crystal  symmetry  system  functional  computed smallest direct gap [eV]
trigonal Mg2CaSb2  P-3m1, no. 164  under biaxial strain of +2.4% in the (10-10) plane, other dimensions fixed  PBE0@PBE  2.615